Calculated properties

orthorhombic GeS2 (space group Fdd2) by r2SCAN+rVV10 and r2SCAN => strongest IR peak position 366 cm^-1, highest infrared intensity among the vibrational modes 166 km/mol, sum of infrared (IR) band intensities 785 km/mol, ωLO,max 442 cm^-1
CaCuMgF6 (space group P-31c) by r2SCAN and HSE06 => strongest IR peak position 387 cm^-1, highest infrared intensity among the vibrational modes 937 km/mol, sum of infrared (IR) band intensities 2249 km/mol, ωLO,max 558 cm^-1
LaF3 (space group P63/mmc) by DFT-r2SCAN => strongest IR peak position 149 cm^-1, highest infrared intensity among the vibrational modes 643 km/mol, sum of infrared (IR) band intensities 1320 km/mol, ωLO,max 462 cm^-1
As2SeS2 (space group P21/c) by r2SCAN+rVV10 and r2SCAN => strongest IR peak position 291 cm^-1, highest infrared intensity among the vibrational modes 516 km/mol, sum of infrared (IR) band intensities 1195 km/mol, ωLO,max 374 cm^-1
CuPS4 (space group C2/c) by r2SCAN+rVV10 and r2SCAN => strongest IR peak position 598 cm^-1, highest infrared intensity among the vibrational modes 1009 km/mol, sum of infrared (IR) band intensities 1871 km/mol, ωLO,max 631 cm^-1
BiSiTe3 (space group R-3) by r2SCAN+rVV10 and r2SCAN => strongest IR peak position 345 cm^-1, highest infrared intensity among the vibrational modes 636 km/mol, sum of infrared (IR) band intensities 1384 km/mol, ωLO,max 354 cm^-1
Ba3SrBiO6 (space group R-3) by DFT-r2SCAN => strongest IR peak position 280 cm^-1, highest infrared intensity among the vibrational modes 1403 km/mol, sum of infrared (IR) band intensities 8244 km/mol, ωLO,max 497 cm^-1
Ca4P2Te (space group I-42d) by r2SCAN+rVV10 and r2SCAN => strongest IR peak position 264 cm^-1, highest infrared intensity among the vibrational modes 1108 km/mol, sum of infrared (IR) band intensities 3706 km/mol, ωLO,max 337 cm^-1